ordered PbSe0.5Te0.5(100) surface (Pmn21, no. 31), 11.1 Å film
functional: LDA
VBM depth below vacuum: 4.89 eV